formula, symmetry, theory, static permittivity
magnesium cyanamide (MgCN2), "I-42d, #122", r²SCAN+rVV10, 5.8